First-principles data

Crystal, System, Theory, Remark, Result
Mo(110) (clean surface), "Mo atom (in Cl3Mo; bonded to 3 Cl, and to 3 Mo of the surface) of the adsorbed product of the step MoCl4* → MoCl3* + Cl* (earlier: MoCl5 dissociates at its bond to Cl), surface coverage 0.89 nm⁻²", r2SCAN+rVV10, the product may have lower forms, shortest bond length Mo-Cl 2.46 Å; longest bond length Mo-Cl 2.58 Å; shortest bond length Mo-Mo (to the surface) 2.40 Å; longest bond length Mo-Mo (to the surface) 2.72 Å; height above the adsorbate-free surface's top heavy atom 1.9 Å
surface-hydroxylated m-HfO2(-111) (2.3 OH_t and 2.3 OH_br per nm²), "Mo atom (in Cl4Mo; bonded to 4 Cl, and to 2 O of the surface) of the adsorbed product of the step O-H* + MoCl5 → O-MoCl4* + HCl, surface coverage 0.76 nm⁻²", r2SCAN+rVV10, the product may have lower forms, shortest bond length Mo-Cl 2.29 Å; longest bond length Mo-Cl 2.61 Å; shortest bond length Mo-O (to the surface) 1.68 Å; longest bond length Mo-O (to the surface) 2.08 Å; height above the adsorbate-free surface's top heavy atom 1.0 Å